{"compound": "(101) surface of α-cristobalite SiO2 with a single-silanol density of 4.9 nm⁻²", "system": "surface O atom (bonded to 2 Si; 2.9 Å below the surface's top heavy atom; one of 8 alike)", "method": "r2SCAN ΔSCF on r2SCAN+rVV10 geometries", "remark": "its lab check passed, but had no case like this", "O 1s core ionization energy (vacuum-level reference, calibrated using one measured peak) [eV]": 537.98}